TaAl2 (I4/mmm) / DFT-PBEsol (remark: without LO-TO splitting) / top zone-centre optical mode 303 cm⁻¹
Ti2CGe MAX phase / DFT (r2SCAN) / volume per atom 13.3 Å^3/atom